Calculated properties

rev-vdW-DF2 run on SiH4 adsorbed on Cu(111) finished: shortest interfacial Si–Cu bond, adsorbate Si to surface Cu = 2.42 Å, shortest interfacial H–Cu bond, adsorbate H to surface Cu = 1.64 Å, r_max(Si–H), adsorbate-internal bonds = 1.66 Å